cubic zinc-blende Zn<sub>0.67</sub>Mg<sub>0.33</sub>O with Sn substituted on 2.08% of the cation sites and 2.08% of the cation sites left vacant for charge compensation, 0 GPa, Zn<sub>30</sub>Mg<sub>16</sub>SnO<sub>48</sub> quasirandom supercell, single configuration / r2SCAN+rVV10 / effective coordination number around Zn: 4.0 / mean interatomic distance from Zn to its bonded neighbors: 1.970 angstrom / effective coordination number around Mg: 4.0 / mean interatomic distance from Mg to its bonded neighbors: 1.956 angstrom / effective coordination number around Sn: 4.0 / mean interatomic distance from Sn to its bonded neighbors: 1.965 angstrom
Zn<sub>0.67</sub>Mg<sub>0.33</sub>O in the flat-layer P6_3/mmc-type hexagonal structure (planarity imposed), cation sites 2.08% occupied by Ge and 2.08% vacant for charge neutrality, 0 GPa, Zn<sub>30</sub>Mg<sub>16</sub>GeO<sub>48</sub> quasirandom supercell, single configuration / r2SCAN+rVV10 / effective coordination number around Zn: 4.6 / mean interatomic distance from Zn to its bonded neighbors: 2.031 angstrom / effective coordination number around Mg: 4.8 / mean interatomic distance from Mg to its bonded neighbors: 2.026 angstrom / effective coordination number around Ge: 4.7 / mean interatomic distance from Ge to its bonded neighbors: 1.847 angstrom
zinc blende ZnO with Cd on 50% of the cation sites, stress-free, one quasi-random Zn24Cd24O48 cell / r2SCAN+rVV10 / effective coordination number around Zn: 4.0 / mean interatomic distance from Zn to its bonded neighbors: 1.975 angstrom / effective coordination number around Cd: 4.0 / mean interatomic distance from Cd to its bonded neighbors: 2.181 angstrom / effective coordination number around O: 3.7 / mean interatomic distance from O to its bonded neighbors: 2.051 angstrom
magnesium-doped zinc blende ZnO, 33.3 at.% on the cation sublattice, 0 GPa, Zn<sub>32</sub>Mg<sub>16</sub>O<sub>48</sub> quasirandom supercell, single configuration / r2SCAN+rVV10 / effective coordination number around Zn: 4.0 / mean interatomic distance from Zn to its bonded neighbors: 1.970 angstrom / effective coordination number around Mg: 4.0 / mean interatomic distance from Mg to its bonded neighbors: 1.959 angstrom / effective coordination number around O: 4.0 / mean interatomic distance from O to its bonded neighbors: 1.967 angstrom
zinc blende ZnO with Be on 25% of the cation sites, stress-free, one quasi-random Zn36Be12O48 cell / r2SCAN+rVV10 / effective coordination number around Zn: 4.0 / mean interatomic distance from Zn to its bonded neighbors: 1.957 angstrom / effective coordination number around Be: 4.0 / mean interatomic distance from Be to its bonded neighbors: 1.685 angstrom / effective coordination number around O: 3.5 / mean interatomic distance from O to its bonded neighbors: 1.843 angstrom
cubic zinc-blende Zn<sub>0.67</sub>Mg<sub>0.33</sub>O with Y substituted on 4.17% of the cation sites and 2.08% of the cation sites left vacant for charge compensation, 0 GPa, Zn<sub>29</sub>Mg<sub>16</sub>Y<sub>2</sub>O<sub>48</sub> quasirandom supercell, single configuration / r2SCAN+rVV10 / effective coordination number around Zn: 4.0 / mean interatomic distance from Zn to its bonded neighbors: 1.972 angstrom / effective coordination number around Mg: 4.0 / mean interatomic distance from Mg to its bonded neighbors: 1.960 angstrom / effective coordination number around Y: 4.3 / mean interatomic distance from Y to its bonded neighbors: 2.179 angstrom
planar-constrained hexagonal h-Zn<sub>0.67</sub>Mg<sub>0.33</sub>O with 8.33% of the cations replaced by Be, 0 GPa, Zn<sub>28</sub>Mg<sub>16</sub>Be<sub>4</sub>O<sub>48</sub> quasirandom supercell, single configuration / r2SCAN+rVV10 / effective coordination number around Zn: 4.4 / mean interatomic distance from Zn to its bonded neighbors: 2.016 angstrom / effective coordination number around Mg: 4.7 / mean interatomic distance from Mg to its bonded neighbors: 2.020 angstrom / effective coordination number around Be: 3.0 / mean interatomic distance from Be to its bonded neighbors: 1.656 angstrom
rock salt Zn0.67Mg0.33O with uncompensated vacancies on 2.08% of the O sites, 0 GPa, Zn<sub>32</sub>Mg<sub>16</sub>O<sub>47</sub> quasirandom supercell, single configuration / r2SCAN+rVV10 / effective coordination number around Zn: 5.8 / mean interatomic distance from Zn to its bonded neighbors: 2.126 angstrom / effective coordination number around Mg: 6.0 / mean interatomic distance from Mg to its bonded neighbors: 2.101 angstrom / effective coordination number around O: 6.0 / mean interatomic distance from O to its bonded neighbors: 2.117 angstrom
rock salt ZnO with Mg on 16.7% of the cation sites, stress-free, one quasi-random Zn40Mg8O48 cell / r2SCAN+rVV10 / effective coordination number around Zn: 6.0 / mean interatomic distance from Zn to its bonded neighbors: 2.126 angstrom / effective coordination number around Mg: 6.0 / mean interatomic distance from Mg to its bonded neighbors: 2.104 angstrom / effective coordination number around O: 6.0 / mean interatomic distance from O to its bonded neighbors: 2.122 angstrom
tetragonal (P42/nmc) Hf0.5Zr0.5O2 with Zn on 6.25% of the cation sites and compensating vacancies on 3.12% of the O sites, stress-free, one quasi-random Hf15Zr15Zn2O62 cell / r2SCAN+rVV10 / effective coordination number around Zn: 4.3 / mean interatomic distance from Zn to its bonded neighbors: 2.025 angstrom / effective coordination number around Hf: 6.5 / mean interatomic distance from Hf to its bonded neighbors: 2.128 angstrom / effective coordination number around Zr: 6.8 / mean interatomic distance from Zr to its bonded neighbors: 2.155 angstrom
cubic zinc-blende Zn<sub>0.67</sub>Mg<sub>0.33</sub>O with Ti substituted on 2.08% of the cation sites and 2.08% of the cation sites left vacant for charge compensation, 0 GPa, Zn<sub>30</sub>Mg<sub>16</sub>TiO<sub>48</sub> quasirandom supercell, single configuration / r2SCAN+rVV10 / effective coordination number around Zn: 4.0 / mean interatomic distance from Zn to its bonded neighbors: 1.969 angstrom / effective coordination number around Mg: 4.0 / mean interatomic distance from Mg to its bonded neighbors: 1.956 angstrom / effective coordination number around Ti: 3.9 / mean interatomic distance from Ti to its bonded neighbors: 1.827 angstrom
perovskite SrTiO3 with 1 Zn for Sr in 8 formula units, stress-free, space group Amm2 / r2SCAN+rVV10 (remark: not checked against measurements) / effective number of nearest neighbors around Zn: 5 / greatest distance of any Zn atom from its ideal site: 1.01 angstrom / ⟨Ti–X⟩ bond length: 1.938 angstrom / shortest nearest-neighbour bond length at Ti sites: 1.832 angstrom / effective number of nearest neighbors around Ti: 5.5 / greatest distance of any Ti atom from its ideal site: 0.22 angstrom
halite-type ZnO with calcium replacing 33.3% of the host cations, 0 GPa, Zn<sub>32</sub>Ca<sub>16</sub>O<sub>48</sub> quasirandom supercell, single configuration / r2SCAN+rVV10 / effective coordination number around Zn: 5.6 / mean interatomic distance from Zn to its bonded neighbors: 2.151 angstrom / effective coordination number around Ca: 5.8 / mean interatomic distance from Ca to its bonded neighbors: 2.294 angstrom / effective coordination number around O: 5.5 / mean interatomic distance from O to its bonded neighbors: 2.191 angstrom
zinc blende ZnO with Ti on 2.08% of the cation sites and compensating vacancies on 2.08% of the cation sites, stress-free, one quasi-random Zn46TiO48 cell / r2SCAN+rVV10 / effective coordination number around Zn: 4.0 / mean interatomic distance from Zn to its bonded neighbors: 1.963 angstrom / effective coordination number around Ti: 3.9 / mean interatomic distance from Ti to its bonded neighbors: 1.830 angstrom / effective coordination number around O: 3.9 / mean interatomic distance from O to its bonded neighbors: 1.959 angstrom
ZnO (wurtzite), Al content 12.5% of cation sites, compensating cation vacancies 6.25% of cation sites, 0 GPa, Zn<sub>39</sub>Al<sub>6</sub>O<sub>48</sub> quasirandom supercell, single configuration / r2SCAN+rVV10 / effective coordination number around Zn: 3.9 / mean interatomic distance from Zn to its bonded neighbors: 1.961 angstrom / effective coordination number around Al: 4.0 / mean interatomic distance from Al to its bonded neighbors: 1.781 angstrom / effective coordination number around O: 3.6 / mean interatomic distance from O to its bonded neighbors: 1.924 angstrom
wz-ZnO with a cation-site Mg concentration of 33.3%, (0001) film, 0% biaxial strain, one Zn<sub>32</sub>Mg<sub>16</sub>O<sub>48</sub> SQS / r2SCAN+rVV10 / effective coordination number around Zn: 4.0 / mean interatomic distance from Zn to its bonded neighbors: 1.971 angstrom / effective coordination number around Mg: 4.0 / mean interatomic distance from Mg to its bonded neighbors: 1.961 angstrom / effective coordination number around O: 4.0 / mean interatomic distance from O to its bonded neighbors: 1.968 angstrom
wz-ZnO with a cation-site Be concentration of 25%, (0001) film, -2% biaxial strain, one Zn<sub>36</sub>Be<sub>12</sub>O<sub>48</sub> SQS / r2SCAN+rVV10 / effective coordination number around Zn: 4.0 / mean interatomic distance from Zn to its bonded neighbors: 1.945 angstrom / effective coordination number around Be: 3.9 / mean interatomic distance from Be to its bonded neighbors: 1.670 angstrom / effective coordination number around O: 3.4 / mean interatomic distance from O to its bonded neighbors: 1.828 angstrom
polar orthorhombic (Pca21) ZrO<sub>2</sub> with Zn on 3.12% of the cation sites and W on 3.12% of the cation sites, 0 GPa, Zr<sub>30</sub>ZnWO<sub>64</sub> quasirandom supercell, single configuration / r2SCAN+rVV10 / effective coordination number around Zn: 5.4 / mean interatomic distance from Zn to its bonded neighbors: 2.130 angstrom / effective coordination number around Zr: 6.7 / mean interatomic distance from Zr to its bonded neighbors: 2.142 angstrom / effective coordination number around W: 6.2 / mean interatomic distance from W to its bonded neighbors: 1.968 angstrom
zinc blende ZnO with Be on 50% of the cation sites, stress-free, one quasi-random Zn24Be24O48 cell / r2SCAN+rVV10 / effective coordination number around Zn: 4.0 / mean interatomic distance from Zn to its bonded neighbors: 1.944 angstrom / effective coordination number around Be: 3.9 / mean interatomic distance from Be to its bonded neighbors: 1.677 angstrom / effective coordination number around O: 3.3 / mean interatomic distance from O to its bonded neighbors: 1.753 angstrom
Na and Al co-doped wurtzite ZnO (16.7% and 16.7% of cation sites, respectively), 0 GPa, Zn<sub>32</sub>Na<sub>8</sub>Al<sub>8</sub>O<sub>48</sub> quasirandom supercell, single configuration / r2SCAN+rVV10 / effective coordination number around Zn: 3.8 / mean interatomic distance from Zn to its bonded neighbors: 1.959 angstrom / effective coordination number around Na: 4.0 / mean interatomic distance from Na to its bonded neighbors: 2.192 angstrom / effective coordination number around Al: 3.9 / mean interatomic distance from Al to its bonded neighbors: 1.785 angstrom
wurtzite ZnO with Cd on 25% of the cation sites, (0001) film at -1% biaxial strain, one quasi-random Zn36Cd12O48 cell / r2SCAN+rVV10 / effective coordination number around Zn: 4.0 / mean interatomic distance from Zn to its bonded neighbors: 1.967 angstrom / effective coordination number around Cd: 4.0 / mean interatomic distance from Cd to its bonded neighbors: 2.171 angstrom / effective coordination number around O: 3.8 / mean interatomic distance from O to its bonded neighbors: 1.998 angstrom
Li/Ga co-doped zinc-blende ZnO (8.33% Li and 8.33% Ga, as fractions of cation sites), 0 GPa, Zn<sub>40</sub>Li<sub>4</sub>Ga<sub>4</sub>O<sub>48</sub> quasirandom supercell, single configuration / r2SCAN+rVV10 / effective coordination number around Zn: 3.9 / mean interatomic distance from Zn to its bonded neighbors: 1.962 angstrom / effective coordination number around Ga: 4.0 / mean interatomic distance from Ga to its bonded neighbors: 1.860 angstrom / effective coordination number around Li: 3.9 / mean interatomic distance from Li to its bonded neighbors: 1.948 angstrom
strontium-doped zinc blende ZnO, 25 at.% on the cation sublattice, 0 GPa, Zn<sub>36</sub>Sr<sub>12</sub>O<sub>48</sub> quasirandom supercell, single configuration / r2SCAN+rVV10 / effective coordination number around Zn: 4.0 / mean interatomic distance from Zn to its bonded neighbors: 1.983 angstrom / effective coordination number around Sr: 4.1 / mean interatomic distance from Sr to its bonded neighbors: 2.374 angstrom / effective coordination number around O: 3.4 / mean interatomic distance from O to its bonded neighbors: 2.008 angstrom
wz-ZnO with a cation-site Mg concentration of 50%, (0001) film, +2% biaxial strain, one Zn<sub>24</sub>Mg<sub>24</sub>O<sub>48</sub> SQS / r2SCAN+rVV10 / effective coordination number around Zn: 4.0 / mean interatomic distance from Zn to its bonded neighbors: 1.986 angstrom / effective coordination number around Mg: 4.0 / mean interatomic distance from Mg to its bonded neighbors: 1.977 angstrom / effective coordination number around O: 4.0 / mean interatomic distance from O to its bonded neighbors: 1.981 angstrom